Ca4HfNb3N8 [R-3m] by r²SCAN -> cell parameter a 6.397 angstrom, unit-cell parameter c 16.66 angstrom
ScZrSi [P4/nmm], neutral Sc vacancy (V_Sc), 24-site supercell by vdW-DF-C09 -> average DOS within approximately ±0.4 eV of the Fermi level 0.844 states/eV per atom
Zr4RhCu3 [R-3m], neutral Zr vacancy (V_Zr) (14-fold site), 32-site supercell by HSE06 -> average DOS within approximately ±0.4 eV of the Fermi level 0.610 states/eV per atom
MgAg8In2(001) surface [C2/m], 12.6 Å thin film by LDA -> work function Φ 4.23 eV
TlHgInCl6 [P312] by SOGGA11 (remark: doubtful: it relaxed to a cell whose proportions differ from the given one's by over 8%) -> V/N 39.8 Å³ per atom
Y5Te [P4/mmm], Br substituting for Te, 1 in 4 by PBEsol -> ΔE_sub 0.55 eV
CaYCu2Ge2(11-20) surface [P-3m1], 6.3 Å thin film by HISS (remark: doubtful: it includes the strain energy of another functional's geometry) -> surface energy per unit area 1.41 J/m^2
NaGdSe2 [R-3m], (11-20) surface, 4.1 Å film by HSE06 (remark: doubtful: it includes the strain energy of another functional's geometry) -> surface energy per unit area 0.58 J/m^2
Zr2Ru12Si7 [P-6], Na incorporated on the Zr sublattice (Na_Zr) (18-fold site), 1/4 substitution by r²SCAN -> average DOS within approximately ±0.4 eV of the Fermi level 0.808 states/eV per atom
Ni3Cu2 [R-3m] by EAM (force field) -> V/N 11.3 Å³ per atom
CdHg3Se4 [I-42m] by PET-OMat-S (machine-learned potential) -> Hill shear modulus 14.69 GPa, Young's modulus E in the Hill approximation 39.40 GPa, C11 52.13 GPa, C12 36.06 GPa, C13 35.91 GPa, C33 52.08 GPa
gallium(II) iodide (GaI2) [C2], (100) slab, 16.5 Å thin film by HSE12s -> calculated direct gap E_g,dir 3.351 eV
Au3Ag2In3 [C2/m], Sn incorporated on the In sublattice (Sn_In) (next to 4 Ag and 6 Au), 1/9 substitution by HSE06 (remark: doubtful: it includes the strain energy of another functional's geometry) -> ΔE_sub 0.28 eV
InGaAl2S6 [R3] by PBEsol -> ΔE_f -0.84 eV/atom
Ba2HgO3 [C2/c] by HSE06 -> V/N 19.6 Å³ per atom
thortveitite-type cobalt(II) pyrophosphate(110) surface, 5.0 Å thin film by HSE12 -> calculated bandgap 5.28 eV
Pt5Ge2(110) surface [C2/c], 9.9 Å thin film by HISS -> work function Φ 5.39 eV
Ti4Fe5Ga(101) surface [P4/mmm], 11.4 Å thin film by PBEsol -> surface energy per unit area 3.04 J/m^2
Y2Sc5InN8 [C2/m], neutral Sc vacancy (V_Sc) (site 3 of 3), 32-site supercell by optPBE-vdW (remark: doubtful: the moment doesn't fit the electron count, so bands are partly filled on this k-mesh) -> total spin magnetic moment of the cell 1.73 μB, maximum local spin moment 0.354 μB
Mg2Ni3O8 [C2/m] by r²SCAN -> ΔE_f -1.59 eV/atom
CrIr3(111) surface [Pm-3m], 6.5 Å thin film by r²SCAN (remark: doubtful) -> work function Φ 5.05 eV
BaV3O8 [P21/m], Cl incorporated on the O sublattice (Cl_O) (site 6 of 6), Cl doping level: 3.12% by r2SCAN+D3(BJ)-ATM -> total spin magnetic moment of the cell 5 μB, maximum local spin moment 0.757 μB
LaCo2(11-20) surface [P6/mmm], 9.7 Å thin film by r²SCAN -> magnetic moment 0.81 μB per atom
Sc4Bi2O(100) surface [I4/mmm], 6.4 Å thin film by PBEsol -> surface energy per unit area 1.07 J/m^2
RbFeO6I(11-20) surface [P312], 10.1 Å thin film by HSE06 -> EA 6.06 eV
CdHgS2(10-10) surface [R-3m], 5.9 Å thin film by SG4 -> valence band maximum below the vacuum level 4.27 eV
Mg2CoBr6 [P-31m], sheet, 1 layer by vdW-DF2 -> EA 5.76 eV
Sc6FeZn5 [C2/m], Y substituting for Sc (next to 1 Fe, 6 Sc and 7 Zn), 1 in 12 by PBEsol -> ΔE_sub 0.30 eV
Ag7In3 [C2/m] by PBEsol -> V/N 18.0 Å³ per atom
MgAu2Sn [Fm-3m] by r²SCAN -> average DOS within approximately ±0.2 eV of the Fermi level 0.261 states/eV per atom, Fermi velocity averaged over the Fermi surface 11.79 10⁵ m/s
CaAu2Si2(100) surface [I4/mmm], 12.9 Å thin film by r2SCAN+SOC -> average DOS within approximately ±0.2 eV of the Fermi level 0.371 states/eV per atom
Sc4Pd2AuIn(11-20) surface [R-3m], 11.8 Å thin film by r2SCAN+SOC -> average DOS within approximately ±0.2 eV of the Fermi level 0.672 states/eV per atom